{"formula": "amorphous SiO₂ surface with 1.4 free OH/nm²", "case": "etch step (*O)3Si(OH) + H2O(g) + H2O(g) → (*O)2Si(OH)2 + *OH + H2O(g) (H2O breaking the Si-O back bond, with a second H2O as the proton's relay), Si site with initial Si-O bond lengths of 1.62, 1.63, 1.65 and 1.66 Å, cleavage of the 1.66 Å bond, 1.45 nm² surface cell", "xc": "rev-vdW-DF2//r2SCAN+rVV10", "remark": "not checked against measurements; one patch of a glass that a learned potential made; one site of one small amorphous model; the surface is metastable, as it has a lower form", "coadsorption energy E_coads of both reactant molecules (negative = bound) [eV]": -1.23, "relative energy of the separated products (separated reactants = 0) [eV]": -1.47, "reaction energy before product desorption (relative to isolated reactants) [eV]": -1.92, "energy required to desorb the volatile reaction product [eV]": 0.46}
{"formula": "AlN", "case": "(V_Al–V_N) defect complex, total magnetization (μB): 0 for q = 0, 1 for q = -1", "xc": "r²SCAN", "remark": "this method missed its lab check", "charge-state transition level (0/−) referenced to the VBM [eV]": 1.72, "charge-state transition level (0/−) under the CBM [eV]": 3.19}
{"formula": "interstitial H near the interface of SiO2 on relaxed Si0.25Ge0.75(001)", "case": "8.6 Å from interface 1 toward the Si₀.₂₅Ge₀.₇₅ bulk, bonded to 1 Ge and 1 Si when q = +1, to 1 Si when q = -1", "xc": "HISS", "remark": "one site in one model; the same calculation in HSE06 missed its lab check", "thermodynamic charge-state transition energy (+1/-1) from the valence band top of Si₀.₂₅Ge₀.₇₅ [eV]": 0.55}
{"formula": "slab model of the orthorhombic Pca21 ZrO₂ (011) surface (free-standing, 4 cation layers)", "case": "polar axis ∥ c, H₂O adsorbed on both sides (3 per side per 38 Å² cell), the positive side losing 1 H⁺ per cell to the negative side", "xc": "r2SCAN+rVV10", "remark": "not checked against measurements", "cation layer 1–2 spacing change vs. bulk (layer 1 at the positive polar face) [%]": -8.3, "cation layer 2–3 spacing change vs. bulk (layer 1 at the positive polar face) [%]": 2.9}
{"formula": "vapor-phase ligand metathesis of HfHCl₃ with AlH₃ giving HfH₂Cl₂ and AlH₂Cl", "xc": "collision-limit rate theory on CCSD(T)//ωB97X-D3(BJ)", "remark": "not checked against measurements; no saddle was found, and the real rate may be far lower; the pair may be trapped as a complex", "log10 of the upper-bound bimolecular rate constant in cm³/(molecule·s) at 100 °C (high-pressure limit)": -15.5, "log10 of the upper-bound bimolecular rate constant in cm³/(molecule·s) at 200 °C (high-pressure limit)": -13.9, "log10 of the upper-bound bimolecular rate constant in cm³/(molecule·s) at 300 °C (high-pressure limit)": -12.9, "log10 of the upper-bound bimolecular rate constant in cm³/(molecule·s) at 400 °C (high-pressure limit)": -12.1}
{"formula": "Sb-site-doped InSb (F-43m) with 2.3×10²⁰ C atoms per cm³ (1.56% of that sublattice)", "case": "ordered neutral dopants, r2SCAN+rVV10 lattice parameters of the pristine host, spin-orbit coupling neglected", "xc": "LAK on r2SCAN geometries", "remark": "the same calculation in HSE06 missed its lab check", "increase in the optical gap ΔEg,opt [eV]": 0.123, "free-hole optical mass m_opt [m_e]": 0.380, "bare plasma energy [eV]": 0.905}
{"formula": "H interstitial in amorphous In-Ti-O (In:Ti = 5:1)", "case": "sample #6 (155 atoms), Fermi level at the CBM, relative to ½H₂", "xc": "HSE06 (relaxed in HSE06)", "remark": "a learned potential made the glass; not checked against measurements; includes a lasting rearrangement of the glass", "minimum E_form over sites (q = -1, hydroxyl next to 2 trapped electrons) [eV]": -0.17}
{"formula": "monoclinic (P21/c) ZrO2 with Sc on 12.5% of the cation sites and compensating vacancies on 3.12% of the O sites", "case": "clamped to the polar phase's (001) plane at +2% biaxial strain, in its own lowest orientation, one quasi-random Zr28Sc4O62 cell", "xc": "GGA-PBEsol", "remark": "not checked against measurements", "mean static dielectric constant at fixed strain": 19.8, "static permittivity normal to the film at fixed strain, with its long axis in the film's plane and its twofold axis in the film's plane": 21.7, "average ion-clamped dielectric constant ε∞": 5.16, "smallest principal static relative permittivity, strain-clamped": 17.2, "ε2^S (static, ε1^S ≤ ε2^S ≤ ε3^S, principal values)": 20.4, "maximum principal value of the clamped static dielectric tensor (constant strain)": 21.8}
{"formula": "GaAs", "case": "(Be_Ga–N_As) defect complex, C3v-symmetric defect, net charge -1", "xc": "RPBE at r2SCAN's lattice", "N-Be bond distance at the defect in the 64-site cell with one k-point [Å]": 1.764}
{"formula": "SiH₃SiH₂/CoSi(100) adsorption system (Co/Si-terminated, 3.4 CO/nm² preadsorbed)", "case": "surface cell area 1.17 nm²", "xc": "rev-vdW-DF2", "sum of net atomic Bader charges over the adsorbate [e]": 0.12, "work-function difference between the surface with and without the adsorbate [eV]": -0.08, "maximum harmonic vibrational wavenumber of the adsorbate [cm⁻¹]": 2119}
{"formula": "bare 4H-SiC(11-20)", "case": "O atom (bonded to H and C) of intact adsorbed acetic acid, coverage 0.93 per nm²", "xc": "PBEsol ΔSCF on r2SCAN+rVV10 geometries", "remark": "at best metastable, as a reacted form is lower", "EB(O 1s) (adsorbate-free surface E_vac = 0, calibrated to one experimental line) [eV]": 537.92}
{"formula": "Si–Si bond cleavage in the silicon cluster model SiF₃-SiF₃ by OH⁻ in aqueous solution", "case": "1 M etchant, 3 more waters treated explicitly, associative channel", "xc": "ωB97M-V/C-PCM//B3LYP-D4", "remark": "this method missed its lab check; in ωB97M-V/SMD it lies below a neighboring minimum, so is no barrier from that side", "Gibbs energy of the fourth transition state relative to the separated reactants (Si-O forms and 2 H transfers, 25 °C) [kJ/mol]": -105.5}
{"formula": "amorphous Ta2O5", "case": "one He atom, at one cell's bottleneck, in a ring of 6 Ta and 6 O atoms, centred 1.73 Å from the nearest atom of the undisturbed glass, closest contact He to O 2.09 Å", "xc": "r2SCAN+rVV10", "remark": "not checked against measurements; a learned potential made the glass", "permeation energy barrier ΔE_perm (top of the easiest pathway through the glass, with the free gas as zero) [eV]": 0.81, "diffusion activation energy ED (maximum along the most favourable pathway through the glass, measured from the most stable site) [eV]": 0.83, "permeation-barrier zero-point correction ΔE_ZPE [eV]": 0.06}
{"formula": "Si on C's site near the interface of nitrided SiO2 on the polar faces of 4H-SiC", "case": "3.8 Å into the 4H-SiC from interface 1, the Si face, (0001), of 4H-SiC against nitrided SiO2, at a site bonded to 4 Si", "xc": "TASK", "remark": "one site in one model; shallow levels aren't counted", "q(EF = E_VBM), 4H-SiC [e]": 1, "stable charge state for EF at the 4H-SiC conduction band minimum [e]": 0.00}
{"formula": "LaCl₃ surface with (101̄0) orientation", "case": "reaction La(OiPr)2* + Cl* + iPrOH(g) → La(OiPr)3* + HCl(g) at a top La atom (originally bonded to 8 Cl), 1.96 nm² surface cell", "xc": "RPBE//r2SCAN+rVV10", "remark": "not checked against measurements", "energy of reaction for ligand uptake [eV]": 1.13}
{"formula": "the gas-phase ligand exchange CoCl2 + SiH(CH3)3 → CoHCl + SiCl(CH3)3", "xc": "CCSD(T)//ωB97X-D3(BJ)", "remark": "not checked against measurements", "ΔrH(298 K) [kJ/mol]": 44.5}
{"formula": "BeTe", "sg": "F4̄3m", "case": "under [100] uniaxial tensile stress", "xc": "r²SCAN", "remark": "past the first instability in r2SCAN", "σ_true (tension, ε = 45%) [GPa]": 25.4, "σ_true (tension, ε = 47.5%) [GPa]": 25.5, "σ_true (tension, ε = 50%) [GPa]": 25.2, "σ_true (tension, ε = 52.5%) [GPa]": 24.9}
{"formula": "the gas-phase protolysis W((CH3)3CN)2(N(CH3)2)2 + CH3OH → W((CH3)3CN)2(N(CH3)2)(CH3O) + HN(CH3)2", "xc": "PBE0-D3(BJ)//ωB97X-D3(BJ)", "remark": "the same calculation in ωB97M-V missed its lab check on transition metals' reaction enthalpies", "ΔrH(298 K) [kJ/mol]": -22.9}
{"formula": "In-Ga-O in the amorphous phase (In:Ga at. ratio 2:1)", "case": "O atom (of a hydroxyl; neighbours Ga at 1.91 Å (which has 5 O), In at 2.32 Å (6 O); H at 0.973 Å; 0.97 Å from the defect) at interstitial H (charge +1; as a hydroxyl; nearest metals Ga at 2.4 Å, In at 2.7 Å, Ga at 2.8 Å, Ga at 3.0 Å and In at 3.2 Å), 1 eV broadening applied, energy calibrant: measured ZnO peak", "xc": "r2SCAN with a full core hole", "remark": "such values missed their lab check; a learned potential made the glass", "O K-edge onset energy (σ = 0.25 Mb) [eV]": 533.52, "O K-edge XAS centroid (528–548 eV) [eV]": 539.23, "position of the 1st of 2 absorption peaks at the O K edge [eV]": 536.6, "energy of the 2nd of 2 peaks in the O K-edge XANES [eV]": 539.5}
{"formula": "rearranged form of amorphous Al2O3 with F", "case": "one impact of a neutral 15 eV Ar atom, incident along the normal, aimed at a point 0.1 Å from the highest Al atom, on a line that passes 0.84 Å from F 1.3 Å above the top and 0.10 Å from Al at the top, slab at 0 K", "xc": "RPBE on r2SCAN geometries", "remark": "not checked against measurements; one trajectory, not a mean; a learned potential made the glass", "ΔE from the pre-impact slab and free projectile to the relaxed slab and everything that left it, at rest [eV]": 1.37}
{"formula": "hexagonal La₂O₃", "case": "(Al_La–V_O) defect complex, charge -2, spin 1, on the O site with 4 La at a mean 2.39 Å, about C1 symmetry, nucleus: La with 7 O at 2.31 to 2.75 Å, 8.73 Å from the atom with the most spin", "xc": "DD-PBE0 on HSE06 geometries", "remark": "hardly checked against measurements for such a metal; the ground state is unsure; probably depends on the cell's size; the orbital term is left out, and may be large; the isotropic part lacks core polarization", "¹³⁹La isotropic hyperfine coupling constant [MHz]": 13.3, "anisotropic ¹³⁹La hyperfine coupling constant b (A∥ = a + 2b) [MHz]": -0.25}
{"formula": "HfN", "sg": "Fm-3m", "case": "dissolved Ca, rich limits set by the pure elements or spontaneous vacancies, ignoring other compounds", "xc": "r²SCAN", "remark": "this method missed its lab check", "activation energy for Hf-vacancy-mediated diffusion at equilibrium under Hf-rich conditions, referenced to the most stable site [eV]": 5.62, "Q (V_Hf mechanism, equilibrium, N-rich, from the most stable site) [eV]": 4.73}
{"formula": "gaseous Ga(CH2tBu)Cl2", "case": "name: dichloro(neopentyl)gallium", "xc": "binary-encounter-Bethe (BEB) theory on Hartree-Fock orbitals with an ωB97M-V threshold", "remark": "this method missed its lab check", "maximum total electron ionization cross section σ_max [Å²]": 21.3}
{"formula": "cubic Y₂O₃", "sg": "Ia3̄", "case": "migration of the arsenic interstitial, path: the lowest for long-range travel, charge +3", "xc": "HSE", "remark": "not checked against measurements", "diffusion energy barrier [eV]": 2.11, "activation volume for migration (positive when the barrier increases with pressure) [Å³]": 6.4, "rate of change of the diffusion barrier with equibiaxial tensile strain in the (001) plane, lowest value over orientations [meV/%]": -149, "dE_m/dε for in-plane biaxial strain, (001) plane (ε > 0 in tension, max. over orientations) [meV/%]": -16, "minimum strain derivative of the migration barrier over orientations, uniaxial stress along [110] (tensile strain positive) [meV/%]": -107, "largest (most positive) strain coefficient of the migration energy among orientations, under uniaxial tension along [110] [meV/%]": 51}